| compound | symmetry | case | method | remark | mean electron mass [electron masses] | experiment |
|---|---|---|---|---|---|---|
| cadmium telluride CdTe | - | - | DFT-PBEsol | - | 0.05 | electron mass 0.11 m_e (zincblende, 300 K) |
| monoclinic Mg3Cd3S4Se2 | Cm | shear strain of +2.25% between the [010] and [001] directions | AM05 | doubtful | 0.26 | - |
| monoclinic GeSi2N4 | Cc | -0.5% uniaxial deformation along [010] | GFN1-xTB (tight binding) | - | 0.71 | - |
| tetragonal Cs2SnBr4Cl2 | I4/mmm | - | DFT (LDA) | - | 0.31 | - |
| platinum selenide PtSe2 | - | freestanding sheet | DFT (r2SCAN) | - | 0.29 | - |
| tetragonal perovskite RbTaO3 | P4mm | - | DFT (LDA) | - | 0.39 | - |
| In3ScO6 | R3 | on the lattice of In3AlO6 | DFT-PBE | - | 0.29 | - |
| monoclinic ordered Mg0.5Zn0.5Se | Cm | under biaxial strain of -0.8% in the (100) plane | LAK | - | 0.20 | - |